[LAK] FePtSb in P6̄2m, #189: average DOS within approximately ±0.2 eV of the Fermi level = 0.527 states/eV per atom, spin polarization P close to the Fermi level = -35.64 %, maximum site-projected spin moment = 3.058 μB
[DFT-PBE] platinum dialuminide in I4/mmm, #139, keeping the CoAl₂ lattice: average DOS within approximately ±0.2 eV of the Fermi level = 0.365 states/eV per atom, average Fermi velocity = 6.237 10⁵ m/s, C11 = 244.1 GPa, C12 = 295.5 GPa, C13 = 324.1 GPa, C33 = 169.1 GPa
[DFT-PBE] Pb₂SnNbO₆ in P4/mmm, #123: average DOS within approximately ±0.2 eV of the Fermi level = 0.423 states/eV per atom
[DFT-PBEsol] rock-salt europium sulfide, +1.6% uniaxial deformation along [111] (remark: doubtful): average DOS within approximately ±0.2 eV of the Fermi level = 0.703 states/eV per atom, spin polarization P close to the Fermi level = 82.50 %
[DFT-r2SCAN] In5N2P3 in Cm, -3% biaxial strain in the (11-20) plane: average DOS within approximately ±0.2 eV of the Fermi level = 0.053 states/eV per atom, energy difference ΔE with respect to the unstrained lattice = 18.99 meV atom⁻¹, mean in-plane stress σ∥ (positive = tensile) = -4.868 GPa
[rSCAN] RuPd₄AlI₂, nanosheet, biaxial strain ε∥ = +3%: average DOS within approximately ±0.2 eV of the Fermi level = 0.855 states/eV per atom
[DFT-PBE] fluorite-type titanium hydride: average DOS within approximately ±0.2 eV of the Fermi level = 0.585 states/eV per atom, average Fermi velocity = 1.892 10⁵ m/s, directionally averaged bare plasma frequency = 2.860 eV, product of resistivity and electron mean free path, averaged over directions = 10.88 10⁻¹⁶ Ω m²
[DFT-r2SCAN] MoPbS₄ in Cmmm, #65: average DOS within approximately ±0.2 eV of the Fermi level = 0.428 states/eV per atom